We ran r²SCAN on Nb2Ru7 (C2/m) and found that its electronic density of states near the Fermi level (within about 0.2 eV) is 1.134 states/eV per atom.
When Zr2N2Te (P-3m1) is calculated with PET-OMAD-S (machine-learned potential), the Voigt–Reuss–Hill shear modulus is 70.67 GPa, the VRH Young's modulus is 180.6 GPa, the relative energy E_rel (reference: P63/mmc structure) is 11.27 meV/atom, the Hill-averaged Poisson ratio is 0.278, the isotropic aggregate VP is 5.793 km/s and the shear sound speed (polycrystalline) is 3.213 km/s.